First-principles data

scalar-relativistic r2SCAN run on an isolated pair of neutral V and I atoms, lowest electronic state found, spin-unrestricted finished: ⟨S²⟩ at 1.3 Å = 12.02, ⟨S²⟩ at 1.4 Å = 6.04, ⟨S²⟩ at 1.5 Å = 6.05, ⟨S²⟩ at 1.6 Å = 6.04, ⟨S²⟩ at 1.8 Å = 6.04, ⟨S²⟩ at 2 Å = 6.03
scalar-relativistic r2SCAN run on isolated Zr⁰–Os⁰ atom pair, lowest electronic state found, unrestricted calculation finished: ⟨S²⟩ at 0.35 Å = 0.00, ⟨S²⟩ at 0.4 Å = 2.01, ⟨S²⟩ at 0.45 Å = 2.01, ⟨S²⟩ at 0.5 Å = 2.01, ⟨S²⟩ at 0.6 Å = 2.01, ⟨S²⟩ at 0.7 Å = 2.00